Calculations on NaScF4 (sodium scandium tetrafluoride) in P-6 (under biaxial strain of +1% in the (11-20) plane) with DFT (PBEsol) (remark: doubtful) yield an electron effective mass of 6.70 electron masses.
With DFT (PBE), we obtain for WB4 (tungsten tetraboride) in Immm (under biaxial strain of -1.5% in the (001) plane) a calculated band gap of 0.00 eV.
With r2SCAN+D3(BJ), we obtain for AgNO2 (silver nitrite) in Imm2 (uniaxially strained by +2.4% along [100], zero transverse strain) (remark: without LO-TO splitting) a highest zone-center phonon of 1320 cm⁻¹.
With PBE0@PBE, we obtain for BaSrZr2O6 in P4/mmm a calculated smallest direct gap of 6.126 eV.
With AM05, we obtain for VCoSi in F-43m (+3% uniaxial strain along [001]) an energy relative to the unstrained cell of 9.308 meV/atom and a uniaxial stress, positive in tension of 7.604 GPa.
With DFT (PBE), we obtain for HgCdTe2 in P6_3mc a volume of 36.6 Å³ per atom.
With PBE0, we obtain for β-silicon nitride (relaxed from P63) (remark: doubtful: it includes the strain energy of another functional's geometry) an energy relative to the P63/m structure of -0.09 meV/atom.
Calculations on PbTiO2Se in P4/mmm with DFT (PBE) yield an elastic constant C44 of 26.06 GPa, a Poisson's ratio (Hill average) of 0.277, a longitudinal speed of sound in a polycrystal of 4.963 km/s, a transverse speed of sound in a polycrystal of 2.756 km/s and an elastic Debye temperature of 356.3 K.
Calculations on a nanosheet of C (carbon) (uniaxial strain εyy = -0.5%, y in-plane and ⊥ shortest lattice vector) with PW91 yield a calculated band gap of 0.00 eV.
With DFT-LDA, we obtain for BaAgTeF in P4/nmm a density of 7.105 g/cm³, a mean distance to the nearest neighbour of 2.715 Å, a lattice constant a of 4.447 Å, a lattice constant c of 9.261 Å and a mean distance from the Ag site to its 4 nearest neighbours of 2.817 Å.
Calculations on a sheet of YCI with DFT (PBEsol) yield a calculated band gap of 0.00 eV.
Calculations on D019 Ti3Ga in P6_3/mmc with PET-OMat-S (machine-learned potential) yield a lowest optical phonon at the zone centre (negative if imaginary) of 95.86 cm⁻¹.
Calculations on α-lithium nitride (+1% biaxial (0001) strain at constant perpendicular cell length) with DFT (PBEsol) yield a hole mass (harmonic mean over directions) of 1.348 m_e, an energy relative to the unstrained cell of 0.694 meV/atom and a mean in-plane stress, positive in tension of 1.530 GPa.
With r2SCAN meta-GGA, we obtain for Co3PtGeSi3 in Pm (constrained to the Co3NiGeSi3 lattice) a density of states within about 0.2 eV of the Fermi level of 0.254 states/eV per atom.
With r2SCAN meta-GGA, we obtain for a sheet of NbSe2 (+1.5% uniaxial strain in its plane, at right angles to a shortest lattice vector) a calculated band gap of 0.00 eV.
Calculations on AlB3N2P2 in P3m1 with PET-OMat-S (machine-learned potential) yield a formation energy of -0.53 eV per atom.
With SCAN, we obtain for L12 Ni3Ge in Pm-3m (at 2 GPa) a volume of 10.8 Å³ per atom.
With DFT (PBEsol), we obtain for Co2NiSi6 in P-3m1 (-1% biaxial strain in the (0001) plane) a volume of 12.4 Å³ per atom.
Calculations on CdFeO2 in P4/mmm with DFT (PBEsol) yield a volume of 11.5 Å³ per atom.
Calculations on Hg6ZnSeTe6 in R3m (+2% strain applied along the [0001] axis) with DFT (PBEsol) yield a volume of 33.1 Å³ per atom.
Calculations on defect chalcopyrite CdIn2Se4 in I-4 with PET-OMAD-S (machine-learned potential) yield a volume of 28.2 Å³ per atom.
Calculations on NaTlSb2Se4 in C2/m with PET-OMAD-S (machine-learned potential) yield a volume of 26.5 Å³ per atom.
With MACE-MPA-0+D3(BJ) (machine-learned potential), we obtain for a sheet of W2Se3Te (-1% biaxial strain in its plane) an energy relative to the unstrained cell of 2.934 meV/atom and a mean in-plane stress, positive in tension of -1.456 N/m.
With TPSS, we obtain for MgAlSe2I in P2/m (remark: doubtful) a hole mass (harmonic mean over directions) of 0.770 m_e.